{"formula": "nickel(II) hexafluoroantimonate (NiSb₂F₁₂)", "sg": "No. 2", "case": "(001) face, top layer F, then F, F and Sb, from the bulk band edges", "xc": "HSE", "conduction band minimum below the vacuum level [eV]": 5.58}
{"formula": "lutetium aluminum garnet (LuAG)", "case": "substitutional fluorine on the oxygen site, under the most favorable growth conditions for the defect", "xc": "r2SCAN with HSE06 band edges", "remark": "further charges may be stable", "defect formation energy E^f for a mid-gap Fermi level [eV]": -0.56}
{"formula": "Ti₈CN₄", "sg": "No. 166", "xc": "r²SCAN", "theoretical bandgap [eV]": 0.00}
{"formula": "MoTeO₆", "sg": "No. 148", "case": "oxygen vacancy", "xc": "r2SCAN with HSE06 band edges", "remark": "further charges may be stable", "(+2/0) level relative to the valence band maximum [eV]": 1.81, "(+2/0) level's depth below the conduction band minimum [eV]": 1.06}